crystal & case & theory & result \\
\hline
second intermediate in the aqueous cleavage of the Zn-O bond of Zn(OH)(H2O)2-OSn(OH)3 (a cluster model of an oxide of In, Ga, Zn or Sn, such as IGZO or ITO) by H2O2 (keeping its O-O bond) & 3 further explicit waters, etchant at 1 mol/L, a path on which the metal first binds the new group; at this point: with the bond whole and a new group other than water on the metal & B3LYP-D4/C-PCM & length of the Zn–O bond to the leaving group 2.016 Å \\
the second transition state in the aqueous cleavage of the Zn-O bond of Zn(OH)(H2O)2-OZn(OH)(H2O)2 (a cluster model of an oxide of In, Ga, Zn or Sn, such as IGZO or ITO) by two HF & 3 further explicit waters, etchant at 1 mol/L, its parts already together, a path on which the metal first binds the new group; at this point: Zn-F forms & B3LYP-D4/C-PCM & length of the Zn–O bond to the leaving group 2.020 Å; magnitude of the imaginary wavenumber 95 1/cm; incipient Zn–F bond length 2.577 Å; bond angle between the attacking and departing groups 93 deg \\